(001)-oriented YPd$_4$Cu$_6$Au$_2$ surface (Immm)
functional: RPBE
remark: on the YPd4 side of (001), C next to Pd, O to Pd and Y
barrier to splitting gaseous CO2 in RPBE: 0.81 eV
barrier to splitting adsorbed CO2 in RPBE: 1.48 eV
transition-state energy for splitting CO2 in RPBE: 0.81 eV
energy of CO2's fragments side by side in RPBE: 0.10 eV

(221)-oriented Pt$_5$Ga$_3$ surface (Cmmm)
functional: RPBE
remark: on (221), nearest to Ga and Pt
barrier to splitting gaseous CO2 in RPBE: 1.09 eV
transition-state energy for splitting CO2 in RPBE: 1.09 eV
energy of CO2's fragments side by side in RPBE: 0.39 eV

(100)-oriented GaV$_4$S$_8$ surface (F-43m)
functional: RPBE
remark: on (100), nearest to V
barrier to splitting gaseous CO2 in RPBE: 2.24 eV
transition-state energy for splitting CO2 in RPBE: 2.24 eV
energy of CO2's fragments side by side in RPBE: 0.74 eV

TiPd12 (Im-3), (110) surface
functional: RPBE
remark: on the first side of (110), C next to Pd, O to Pd and Ti
barrier to splitting gaseous CO2 in RPBE: 0.82 eV
transition-state energy for splitting CO2 in RPBE: 0.82 eV
energy of CO2's fragments side by side in RPBE: -0.11 eV

LaNiIrAs2 (P4/nmm), (112) surface
functional: RPBE
remark: on (112), C next to Ir and La, O to La and Ni
barrier to splitting gaseous CO2 in RPBE: 0.52 eV
barrier to splitting adsorbed CO2 in RPBE: 1.26 eV
transition-state energy for splitting CO2 in RPBE: 0.52 eV

MnPd4In (P2/m), (211) surface
functional: RPBE
remark: on (211), C next to Pd, O to Mn and Pd
barrier to splitting gaseous CO2 in RPBE: 1.06 eV
transition-state energy for splitting CO2 in RPBE: 1.06 eV

Li3Rh3Pd2In2 (R-3m), (11-20) surface
functional: RPBE
remark: on (11−20), C next to Pd and Rh, O to Li and Pd
barrier to splitting gaseous CO2 in RPBE: 0.57 eV
barrier to splitting adsorbed CO2 in RPBE: 1.21 eV
transition-state energy for splitting CO2 in RPBE: 0.57 eV

(110)-oriented MnSnSb$_2$ surface (I-42d)
functional: RPBE
remark: on (110), C next to Sb, O to Mn and Sb
barrier to splitting gaseous CO2 in RPBE: 2.17 eV
transition-state energy for splitting CO2 in RPBE: 2.17 eV